DFT results

According to rMS-RPBEl, PdCu2Sn4 (10-11) (R-3m) (d_slab = 7.3 Å) has a work function φ of 4.1 eV.

According to AM05, the (11-20) surface of FeCoPt (P-6m2) (4.1 Å film) has a work function φ of 4.6 eV.

At the DFT-r2SCAN level, Pd2Ni3GeSi3 (010) (Amm2) (d_slab = 10.7 Å) shows a work function φ of 4.8 eV.

At the DFT-HSE06 level, a (110) film of WMoGe4 (about 9 Å thick, with V for the outermost Mo) (remark: doubtful) shows a work function φ of 4.5 eV.

According to rVV10, a sheet of TaSn2S6 (C2/m) (number of layers: 1) has a work function φ of 5.7 eV.

According to HISS+SOC, Zr2MoSi6 (001) (C222) (d_slab = 6.7 Å) has a work function φ of 3.4 eV.

At the DFT-r2SCAN level, Zr4Zn2S (100) (C2/m) (d_slab = 8.9 Å) shows a work function φ of 3.6 eV.

According to AM05, a (010) film of Y2Ni2Sn (around 11 Å in thickness) has a work function φ of 3.4 eV.

According to DFT-PBEsol, PtAu8 (001) (I4/mmm) (d_slab = 4.1 Å) has a work function φ of 5.5 eV.

According to DFT-PBEsol, a (110) film of MgTiCuIn (around 11 Å in thickness) has a work function φ of 4.1 eV.

According to DFT-HSE06, the (100) surface of B19 MoRh (Pmma) (6.6 Å film) has a work function φ of 4.8 eV.

According to HISS, La2Pd6P (0001) (R-3m) (d_slab = 17.0 Å) has a work function φ of 4.1 eV.

At the DFT-PBEsol level, the (110) surface of La4Pd2Sn5 (C2/m) (12.9 Å film) shows a work function φ of 3.9 eV.

At the r²SCAN+SOC level, the neutral selenium vacancy (4-fold site) in a sheet of hafnium triselenide (32-site supercell) (remark: doubtful) shows a work function φ of 5.5 eV.

According to DFT-r2SCAN, the (100) surface of Rh3Pt (I4/mmm) (9.5 Å film) has a work function φ of 5.2 eV.

According to DFT-HSE06, Hf5NbFe4 (110) (P4/mmm) (d_slab = 4.4 Å) has a work function φ of 3.9 eV.

According to DFT-PBEsol, CaCuIn (10-10) (P-62m) (d_slab = 6.4 Å) has a work function φ of 2.8 eV.

At the DFT-HSE06 level, Sc4Pd2Ag (0001) (R-3m) (d_slab = 14.8 Å) shows a work function φ of 2.8 eV.

At the DFT-r2SCAN level, the (11-20) surface of CaTaN2 (R-3m) (9.4 Å film) shows a work function φ of 2.3 eV.

At the DFT-PBEsol level, the (11-20) surface of LaPt4CuGa2 (R-3m) (6.4 Å film) shows a work function φ of 4.5 eV.

According to r²SCAN+SOC, TiAuZn2 (110) (F-43m) (d_slab = 8.8 Å) has a work function φ of 4.6 eV.

According to DFT-PBEsol, HfCoGe (001) (Pnma) (d_slab = 7.1 Å) has a work function φ of 3.9 eV.

At the r²SCAN+rVV10 level, LaCoZn (10-10) (P-62m) (d_slab = 6.1 Å) shows a work function φ of 2.7 eV.

At the DFT-PBEsol level, MgZnIn (11-20) (P-6m2) (d_slab = 6.9 Å) shows a work function φ of 4.1 eV.

According to BEEF-vdW, TiPt2Zn2 (001) (C2/m) (d_slab = 4.4 Å) has a work function φ of 4.6 eV.

According to DFT-r2SCAN, a (110) film of CaCuBi (about 9 Å thick, with Ba for the outermost Ca) has a work function φ of 1.9 eV.

At the HISS+SOC level, Ti2RuAl3 (10-10) (P63/mmc) (d_slab = 4.4 Å) shows a work function φ of 3.7 eV.

According to DFT-r2SCAN, Nb3W4Mo (110) (P4mm) (d_slab = 11.2 Å) has a work function φ of 4.6 eV.

At the optB86b-vdW level, LaNiCuAl2 (100) (P4/nmm) (d_slab = 6.3 Å) shows a work function φ of 3.7 eV.

According to DFT-PBEsol, the neutral selenium vacancy (site 2 of 3) in a sheet of HfSeTe (27-site supercell) (remark: doubtful) has a work function φ of 4.6 eV.

According to HSE12s, the (010) surface of BaCu2Ga5 (Immm) (7.1 Å film) has a work function φ of 3.7 eV.

According to r²SCAN+rVV10, the (10-10) surface of Sr6Pt2Au (P-31m) (12.9 Å film) has a work function φ of 2.7 eV.